DFT results

HSE06 on r2SCAN geometries run on InGaZnO4 quenched into the amorphous state at 3 K ps⁻¹, O atom (bonded to 2 In and 1 Ga; to 3 In and 1 Ga without the defect; 1.84 Å from the defect) at interstitial H (charge -1; as a hydroxyl; nearest metals In at 2.5 Å, Zn at 2.6 Å, In at 2.6 Å, Ga at 2.8 Å and Zn at 2.8 Å) (remark: such values missed their lab check; a learned potential made the glass; it may ionize in a larger cell; metals trap two of the electrons, and in HSE06 such forms are almost never as stable as charge +1) finished: ¹⁷O quadrupolar coupling constant C_Q = 3.19 MHz